Calculated properties

PBE+D3(BJ) run on ZnCdTeSe in R3m (remark: doubtful: it includes the strain energy of another functional's geometry) finished: energy of mixing ΔE_mix (reference states: CdZnTe2 and CdZnSe2, both in space group R3m) = 54.55 meV/atom